r²SCAN+rVV10 run on LiTl2CuSe2 (Ibam) finished: average electron effective mass = 0.27 m_e
r²SCAN+rVV10 run on C15H9ClO (No. 4) finished: average electron effective mass = 6.10 m_e
r²SCAN run on ternary skutterudite Co2Sn3Se3 finished: average electron effective mass = 1.10 m_e
r²SCAN+rVV10 run on RbTl3Cl4 (No. 65) finished: average electron effective mass = 0.43 m_e
r²SCAN+rVV10 run on LiTcO2F4 (P-421m) finished: average electron effective mass = 15.00 m_e
r²SCAN+U run on SrFe4O8 (No. 2) finished: average electron effective mass = 3.30 m_e
r²SCAN run on CaBi2F8 (No. 12) finished: average electron effective mass = 1.40 m_e
r²SCAN+rVV10 run on (C6H8N4)Cl2 (No. 12) finished: average electron effective mass = 2.30 m_e
r²SCAN+rVV10 run on KIn5Br6 (C2/m) finished: average electron effective mass = 0.38 m_e
r²SCAN+rVV10 run on RbPbTmCl6 (No. 149) finished: average electron effective mass = 2.60 m_e
r²SCAN+rVV10 run on SnCl4·3H2O (No. 14) finished: average electron effective mass = 0.95 m_e
r²SCAN+rVV10 run on AgI4 (No. 1) finished: average electron effective mass = 0.71 m_e
r²SCAN+rVV10 run on YScSe3 (No. 44) finished: average electron effective mass = 0.48 m_e
r²SCAN run on Pa2NpO7 (R-3m) finished: average electron effective mass = 5.60 m_e
r²SCAN+rVV10 run on C17H18BrO2P (P-1) finished: average electron effective mass = 4.40 m_e
r²SCAN+U+rVV10 run on ZnVCl4 (P2/m) finished: average electron effective mass = 0.59 m_e
r²SCAN run on GdOF (No. 166) finished: average electron effective mass = 8.10 m_e
r²SCAN+U run on NaCaMoF6 (No. 163) finished: average electron effective mass = 0.81 m_e
r²SCAN run on K2(HF)4(HF2)F (P21/c) finished: average electron effective mass = 0.60 m_e
r²SCAN run on Li4P4O8N4H4·4H2O (No. 2) finished: average electron effective mass = 0.60 m_e
r²SCAN+rVV10 run on ZnC2O4·2H2O (C2/c) finished: average electron effective mass = 2.70 m_e
r²SCAN+rVV10 run on C3H7N3O5 (C2/c) finished: average electron effective mass = 4.50 m_e
r²SCAN+rVV10 run on KSnS4 (No. 14) finished: average electron effective mass = 1.90 m_e
r²SCAN run on V2Te2O9 (No. 14) finished: average electron effective mass = 3.20 m_e